Calculated properties

Nb<sub>8</sub>RhCo<sub>2</sub>Sb<sub>4</sub> (space group I-42m, #121), neutral antimony-site vacancy, 30-atom supercell | r2SCAN | mean radial shift ⟨Δr⟩ of the defect's first neighbours (negative if inward): -0.319 angstrom | maximum host-atom displacement Δr<sub>max</sub>: 2.634 angstrom
MgZn<sub>2</sub>S<sub>3</sub> (space group I-4m2, #119), (100) facet, 3.8 Å thick film | HSE06@PBE | electron affinity: 3.00 eV
Zr<sub>3</sub>Se, thin (110)-oriented layer, thickness ~8 Å, Hf replacing the outermost Zr atoms | mTASK | density of states N(E) averaged over approximately E<sub>F</sub> ± 0.2 eV: 0.880 states/eV per atom
TiPt<sub>3</sub>Se<sub>8</sub> (space group P-3m1, #164) | r2SCAN+D3(BJ) | density of states N(E) averaged over approximately E<sub>F</sub> ± 0.4 eV: 0.226 states/eV per atom